Simulation summary

With GGA-PBEsol, we obtain for MnP-type chromium phosphide(010) (4.5 Å thick) (remark: doubtful) a surface energy σ of 2.42 J m⁻².

Calculations on IrTiSi(010) (Pnma, orthorhombic) (7.7 Å thick) with GGA-PBEsol yield a surface energy σ of 2.81 J m⁻².

With GGA-PBE, we obtain for SnSi$_{2}$CGe$_{2}$(010) (Cm, monoclinic) (3.7 Å thick) a surface energy σ of 0.58 J m⁻².

Calculations on B$_{2}$NP(11$\bar{2}$0) (R3m, rhombohedral) (4.3 Å thick) with PET-OMat-S (machine-learned potential) yield a surface energy σ of 0.88 J m⁻².

With GGA-PBE, we obtain for BiSbSe$_{3}$(100) (Pnma, orthorhombic) (11.6 Å thick) a surface energy σ of 0.04 J m⁻².

With PET-MAD-S 1.6 (machine-learned potential), we obtain for the (11-20) surface of Mo2N (R-3m) (4.3 Å film) a surface energy σ of 3.00 J m⁻².

With optB88-vdW, we obtain for the (010) surface of Ge2Sb2Te5 (Cm) (9.0 Å film) (remark: doubtful: it includes the strain energy of another functional's geometry) a surface energy σ of 0.35 J m⁻².

With PET-OMAD-S (machine-learned potential), we obtain for ZnMgO$_{2}$(11$\bar{2}$0) (R3m, rhombohedral) (4.9 Å thick) a surface energy σ of 1.27 J m⁻².

Calculations on quartz-type germanium dioxide(0001) (9.5 Å thick) with GGA-PBEsol yield a surface energy σ of 0.66 J m⁻².

Calculations on 2H-gallium phosphide(10$\bar{1}$0) (6.6 Å thick) with r2SCAN+D3(BJ) (remark: doubtful: it includes the strain energy of another functional's geometry) yield a surface energy σ of 0.91 J m⁻². Experiment gives GaP (F-43m) a surface energy of 0.94 J/m² ((110) face, fracture energy, fracture experiments).

Calculations on AlNbN$_{2}$(11$\bar{2}$0) (P$\bar{3}$m1, trigonal) (4.3 Å thick) with MACE-MPA-0 (machine-learned potential) yield a surface energy σ of 2.19 J m⁻².

With r²SCAN, we obtain for NbZrCN(11$\bar{2}$0) (R3m, rhombohedral) (6.4 Å thick) (remark: doubtful: it includes the strain energy of another functional's geometry) a surface energy σ of 2.97 J m⁻².

Calculations on NbZr$_{2}$N$_{3}$(10$\bar{1}$0) (P$\bar{3}$m1, trigonal) (5.5 Å thick) with PET-OMat-S (machine-learned potential) yield a surface energy σ of 2.18 J m⁻².

Calculations on GaCo$_{2}$As(001) (P2$_{1}$, monoclinic) (9.4 Å thick) with PET-OMAD-S (machine-learned potential) yield a surface energy σ of 1.33 J m⁻².

Calculations on the (110) surface of Cu2InAl3 (Fmm2) (4.3 Å film) with GGA-PBEsol yield a surface energy σ of 1.12 J m⁻².

With GGA-PBE, we obtain for bcc gold(111) (8.4 Å thick) (remark: doubtful: it includes the strain energy of another functional's geometry) a surface energy σ of 1.43 J m⁻². In the lab, Au (fcc, Fm-3m) shows a mean surface energy of 1.4 J/m² (solid surface tension).

Calculations on Nb$_{2}$CN(010) (C2/m, monoclinic) (6.3 Å thick) with PET-OMat-S (machine-learned potential) yield a surface energy σ of 2.37 J m⁻².

Calculations on cinnabar mercury telluride(10$\bar{1}$0) (6.8 Å thick) with SevenNet-l3i5 (machine-learned potential) yield a surface energy σ of 0.14 J m⁻².

Calculations on a (10$\bar{1}$0) slab of molybdenum diboride (MoB$_{2}$) (P6$_{3}$/mmc, hexagonal) (5.0 Å thick) with DFT-LDA (remark: doubtful: it includes the strain energy of another functional's geometry) yield a surface energy σ of 2.96 J m⁻².

With SevenNet-0 (machine-learned potential), we obtain for Cu2Sb-type manganese aluminum germanide(100) (P4/nmm, tetragonal) (7.7 Å thick) a surface energy σ of 0.99 J m⁻².

Calculations on Pd$_{2}$Rh(100) (C2/m, monoclinic) (6.7 Å thick) with MACE-MPA-0 (machine-learned potential) yield a surface energy σ of 1.66 J m⁻².

With GGA-PBEsol, we obtain for NbVC$_{2}$(11$\bar{2}$0) (P$\bar{6}$m2, hexagonal) (6.1 Å thick) a surface energy σ of 3.24 J m⁻².

Calculations on Sc$_{3}$Y$_{2}$N$_{5}$(010) (Immm, orthorhombic) (7.0 Å thick) with GGA-PBE (remark: doubtful: it includes the strain energy of another functional's geometry) yield a surface energy σ of 1.02 J m⁻².

Calculations on the (010) surface of WTiIr2O8 (Immm) (9.7 Å film) with GGA-PBE yield a surface energy σ of 1.44 J m⁻².

Calculations on Ti$_{2}$ZrHfO$_{8}$(100) (Imm2, orthorhombic) (10.1 Å thick) with MACE-MPA-0 (machine-learned potential) yield a surface energy σ of 0.73 J m⁻².

Calculations on ScYN$_{2}$(110) (P4/mmm, tetragonal) (7.1 Å thick) with GGA-PBE yield a surface energy σ of 0.95 J m⁻².

Calculations on NiPtFe$_{2}$(110) (Pmmm, orthorhombic) (4.3 Å thick) with PET-OMat-S (machine-learned potential) yield a surface energy σ of 1.85 J m⁻².

With GGA-PBEsol, we obtain for the (100) surface of GeC3 (Imm2) (4.2 Å film) a surface energy σ of 1.11 J m⁻².

Calculations on TiSc$_{2}$SiO$_{7}$(010) (Cm, monoclinic) (8.7 Å thick) with GGA-PBEsol yield a surface energy σ of 1.26 J m⁻².

With PET-OMat-S (machine-learned potential), we obtain for NbW(010) (Cmmm, orthorhombic) (9.1 Å thick) a surface energy σ of 2.59 J m⁻².

Calculations on B1 lead selenide(110) (6.5 Å thick) with GGA-PBEsol yield a surface energy σ of 0.60 J m⁻².

Calculations on Co$_{2}$FeMn(010) (Imm2, orthorhombic) (8.0 Å thick) with GGA-PBE (remark: doubtful: it includes the strain energy of another functional's geometry) yield a surface energy σ of 2.54 J m⁻².